With TASK on r2SCAN+rVV10 geometries, we obtain for γ-InSe (R3m) doped with N on 3.12% of the Se sites (5.3×10²⁰ cm⁻³) (layered bulk crystal, neutral dopants repeated periodically, site touching 3 In in the upper half of its layer along z, lattice constants of the undoped crystal (r2SCAN+rVV10), site symmetry 3m, SOC excluded) (remark: not checked against measurements; another form is close in energy, and other methods may prefer it; its carriers are neither clearly free nor bound; the valence band edge is ill-defined) a theoretical average minority-spin in-gap impurity band energy relative to the VBM of 0.12 eV, a theoretical lower edge of the minority-spin impurity band in the gap relative to the VBM of 0.01 eV, a theoretical highest energy of the dopant-induced gap band in the minority spin channel with respect to the VBM of 0.28 eV, an occupation of the minority-spin impurity band in the band gap of 3 %, a weight of the minority-spin in-gap impurity states on the N site of 37 % and a contribution from the neighbours of N to the impurity band in the band gap (minority spin) of 10 %.